When Ni2Al2Ge2O9 (space group P-3c1) (temperature: 300) is calculated with Boltzmann equation in r2SCAN+U, the r2SCAN+U BTE mode-averaged phonon linewidth normalized by frequency at 300 K is 1.12 % and the proportion of κ_lat due to intermode phonon tunnelling at 300 K (Boltzmann transport, r²SCAN+U) is 4.19 %.